Simulation summary

formula; symmetry; case; theory; remark; result
AuRhO₂ (101̄0) surface; P6₃/mmc, no. 194; film thickness 5.3 Å; HSE06; -; IP 5.31 eV
CaMgNi₂In₄; Amm2, no. 38; Ba_Ca, 1 out of 4; HSE06; -; density of states within about 0.4 eV of the Fermi energy 0.309 states/eV per atom
Cs₂PbF₆; P3̄m1, no. 164; neutral Pbᵢ, 27-atom host supercell, chemical potentials taken from the elemental phases; LDA; doubtful: it includes the strain energy of another functional's geometry; formation enthalpy -1.21 eV
KLi₂AsBr₆ (112̄0) surface; R3̄, no. 148; film thickness 6.7 Å; PBEsol; -; IP 6.83 eV
CaY₂ZrP₄; P2/m, no. 10; neutral v_Y (site 2 of 2), 32-atom host supercell, chemical potentials taken from the elemental phases; LDA; doubtful: it includes the strain energy of another functional's geometry; formation enthalpy 7.64 eV
double perovskite NaBa₂O₆I (110) surface; -; film thickness 8.8 Å; r2SCAN; -; theoretical band gap Eg 2.84 eV
Sr2PtPd3; R-3m; -; r2SCAN; -; density of states within about 0.4 eV of the Fermi energy 0.419 states/eV per atom
Nb₂RhAu₂; Immm, no. 71; neutral Nb_Au, 35-site supercell; r2SCAN; -; "avg. 1NN radial relaxation around the defect (+ outward, − inward) 0.015 Å; maximum change in position of a host atom 0.130 Å"
RuBiO4; P21/c; (001) surface, 7.3 Å film; LDA; -; IP 5.21 eV
TaMoS₃Se; Pmc2₁, no. 26; two-dimensional (2D) nanosheet, 1 ML; MS0; -; theoretical band gap Eg 0.00 eV
FeRu₃Ga₂; Amm2, no. 38; -; r2SCAN; -; mean atomic volume 13.4 Å3/atom
LaRhPdSbAs; -; film, in (100) orientation,, ~9 Å thick, indexed on the ordered crystal's axes, outermost Rh replaced by Ir; LDA; -; density of states within about 0.2 eV of the Fermi energy 0.598 states/eV per atom
Ca₂PdRh₃Ge₂P₂; C2, no. 5; -; MACE-MPA-0 (machine-learned potential); -; "Voigt–Reuss–Hill shear modulus 43.58 GPa; Hill-averaged Young's modulus 112.9 GPa; highest Γ-point phonon frequency of the simulation cell 288.4 cm-1; energy of mixing ΔE_mix (reference states: CaRh₂GeP and CaPd₂GeP, both in space group I4mm) 18.28 meV per atom; isotropic Poisson ratio (VRH) 0.296; longitudinal sound velocity vl (polycrystalline) 4.721 km s⁻¹"
ZrTa₂Nb₃; P4/mmm, no. 123; -; HSE06; -; density of states within about 0.2 eV of the Fermi energy 1.246 states/eV per atom
Pd₂Ag₇; P3̄1m, no. 162; Au_Ag (next to 10 Ag and 2 Pd), 1 out of 21; PBEsol; -; energy of substitution -0.16 eV
Ta₂Ru₃Si₂; R3m, no. 160; neutral v_Si (11-fold site), 28-site supercell; r2SCAN; -; "avg. 1NN radial relaxation around the defect (+ outward, − inward) 0.005 Å; maximum change in position of a host atom 0.108 Å"
Hf₄IrAs; P4/mcc, no. 124; P_As, 1 out of 4; PBEsol; -; density of states within about 0.4 eV of the Fermi energy 0.823 states/eV per atom
Ca2RuSi2; C2/m; (010) surface, 4.3 Å film; r2SCAN; -; vacuum work function 2.39 eV
MgAg₈Sn₂; P1̄, no. 2; neutral v_Ag (site 1 of 4), 33-atom host supercell, chemical potentials taken from the elemental phases; HSE06; doubtful: it includes the strain energy of another functional's geometry; formation enthalpy 0.53 eV
BiSb₃Te₆ (100) surface; Imm2, no. 44; film thickness 8.7 Å; r2SCAN; doubtful: the cells may differ in a second way, such as a distortion that only some of them made, so their differences needn't come from the stated change; surface formation energy 0.10 J m-2
ScRhAu₂; P4/mmm, no. 123; Hf_Sc, 1 out of 8; r2SCAN; -; "cell parameter a 3.982 Å; c-axis lattice parameter 4.192 Å; average of the 12 shortest interatomic distances from the doping site 2.860 Å; change in cell volume per atom 0.446 %"
Nb₂Mo₂CN₃; P3m1, no. 156; vanadium at the niobium position (site 2 of 2), x_V = 12.5%; r2SCAN; -; "cell parameter a 2.915 Å; c-axis lattice parameter 11.43 Å; average of the 6 shortest interatomic distances from the doping site 2.203 Å; change in cell volume per atom -1.098 %"
Sr₂NiCuP₂ (112̄0) surface; P6̄m2, no. 187; film thickness 4.0 Å; HSE06; doubtful; electron affinity (EA) 2.73 eV
WMo2Cr; P4/mmm; -; SevenNet-0 (machine-learned potential); -; K0 247 GPa
Ni8Al; I4/mmm; -; PBEsol; -; "polycrystalline transverse sound velocity 3.405 km s⁻¹; elastic-constant Debye temperature TD 515.8 K"
Bi2Sb4Se9; P-1; -; HSE12; doubtful: it includes the strain energy of another functional's geometry; energy of mixing ΔE_mix (reference states: Bi₂Se₃ and Sb₂Se₃, both in space group R3̄m) -5.162 meV per atom
TiNb₂Ru₆Al₃; C2/m, no. 12; -; r2SCAN; -; density of states within about 0.4 eV of the Fermi energy 0.462 states/eV per atom
NiPO4; I41md; -; WC; doubtful: it includes the strain energy of another functional's geometry; formation energy per atom -1.48 eV atom⁻¹
YCo₂P₂; P3̄m1, no. 164; C_P, 1 out of 12; r2SCAN+SOC; doubtful: it includes the strain energy of another functional's geometry; energy of substitution 2.54 eV
Zr₂Rh₃Si; R3̄m, no. 166; neutral Nᵢ, 24-site supercell; WC; -; density of states within about 0.4 eV of the Fermi energy 0.605 states/eV per atom
Cd2Hg3STe4; Cm; -; PET-MAD-S 1.6 (machine-learned potential); -; formation energy per atom -0.36 eV atom⁻¹
Ag8Sn; I4/mmm; -; r2SCAN; -; "density 10.09 g/cm^3; mean nearest-neighbour (NN) spacing 2.892 Å; mean separation ⟨d⟩ between silver and its 12 closest neighbors 2.936 Å"